Simulation summary

[HSE06] tetragonal Fe1 Pt5 Zn4 (P4/mmm): theoretical energy gap = 0.00 eV